First-principles data

formula; case; method; remark; energy barrier with respect to the adsorbed state [eV]; saddle-point energy relative to the isolated reactants [eV]
methylated amorphous SiO2 (a model of SiOCH), with 2.8 Si-CH3 and 1.4 OH per nm²; reaction WF6 → WF5* + F* (opening one of the surface's Si-O bonds), 1.45 nm² cell; ωB97M-V//r²SCAN+rVV10; "r2SCAN+rVV10 missed its lab check on barriers; one patch of a glass that a learned potential made; the slab may have a lower form"; 0.97; 0.48